Computed values

HfNZr2 (space group Cmc2_1, no. 36), (021) surface | r2SCAN+rVV10 | specific surface energy: 2.41 J m-2
AgAl5Sc (space group P4/mmm, no. 123), (112) surface | r2SCAN meta-GGA | specific surface energy: 0.92 J m-2
MgNiSiO4 (space group Imma), (110) surface | r2SCAN+U | specific surface energy: 1.85 J m-2
N3O2Ti8 (space group C2/m, no. 12), (20-1) surface | r2SCAN meta-GGA | specific surface energy: 1.61 J m-2
Nb2RhZr2 (space group I4/mmm, no. 139), (112) surface | r2SCAN meta-GGA | specific surface energy: 2.13 J m-2
CuFeO3 (space group R-3, no. 148), (0001) surface | r2SCAN+U+rVV10 | specific surface energy: 1.37 J m-2
Fe4Ga2Rh (space group R-3m, no. 166), (01-12) surface | r2SCAN meta-GGA | specific surface energy: 1.97 J m-2
Zn2TiO4 (space group Imma), (001) surface | r2SCAN meta-GGA | specific surface energy: 1.11 J m-2
CuSb (space group P63/mmc), (10-10) surface | DFT (PBEsol) | specific surface energy: 0.63 J m-2
Co16Si15Bi (space group Fm-3m), (331) surface | r2SCAN meta-GGA (remark: perhaps lowered by a distortion) | specific surface energy: 0.83 J m-2
CuK2O4Ta (space group P4/mmm, no. 123), (100) surface | r2SCAN meta-GGA | specific surface energy: 0.66 J m-2
AlGa2Hf2 (space group Fdd2, no. 43), (120) surface | r2SCAN meta-GGA | specific surface energy: 1.73 J m-2
Hf2N4Zr3 (space group C2/m, no. 12), (20-3) surface | r2SCAN meta-GGA | specific surface energy: 1.68 J m-2
anti-ThCr2Si2-type BiGd2O2, (001) surface | r2SCAN+rVV10 | specific surface energy: 1.23 J m-2
Ba7O32VW8 (space group P1, no. 1), (032) surface | r2SCAN meta-GGA | specific surface energy: 0.49 J m-2
Ag8Ga7LuMg16Te32 (space group I-42m, no. 121), (211) surface | r2SCAN meta-GGA | specific surface energy: 0.42 J m-2
Al3La2Pd4 (space group Cmce, no. 64), (101) surface | DFT (PBEsol) | specific surface energy: 1.24 J m-2
AsRh15Y16 (space group Fm-3m, no. 225), (211) surface | r2SCAN meta-GGA | specific surface energy: 1.40 J m-2
Rh2Sn2Zn3 (space group P6_3/mmc, no. 194), (0001) surface | r2SCAN meta-GGA | specific surface energy: 0.87 J m-2
Bi2SiZn (space group I-42d, no. 122), (110) surface | r2SCAN meta-GGA | specific surface energy: 0.46 J m-2
Ta3Pd7Au2 (space group I4/mmm), (116) surface | r2SCAN meta-GGA | specific surface energy: 1.88 J m-2
SrCrO4 (space group P21/c), (011) surface, no spin | r2SCAN meta-GGA | specific surface energy: 0.36 J m-2
1T-SSeTi, (0001) surface | r2SCAN+rVV10 | specific surface energy: 0.18 J m-2
Ti5Si4 (space group P41212), (211) surface | DFT (PBEsol) | specific surface energy: 2.32 J m-2
PdPrSb2 (space group P4/nmm, no. 129), (001) surface | r2SCAN meta-GGA | specific surface energy: 0.80 J m-2
chalcopyrite-type LiN2P, (001) surface | r2SCAN+rVV10 (remark: may be polar) | specific surface energy: 2.83 J m-2
CdHgSe2 (space group P-4m2, no. 115), (001) surface | r2SCAN+rVV10 | specific surface energy: 0.25 J m-2
Mo3W13 (space group Amm2, no. 38), (010) surface | r2SCAN meta-GGA | specific surface energy: 3.43 J m-2
Ti2TcOs (space group Fm-3m), (311) surface | r2SCAN meta-GGA | specific surface energy: 3.13 J m-2
Cl5ErTl2 (space group Pnma, no. 62), (100) surface | r2SCAN+rVV10 | specific surface energy: 0.27 J m-2
AsPdS (space group P2_13, no. 198), (100) surface | r2SCAN meta-GGA | specific surface energy: 0.50 J m-2
β-GaO(OH) (space group Pmn21), (010) surface | r2SCAN+rVV10 | specific surface energy: 0.97 J m-2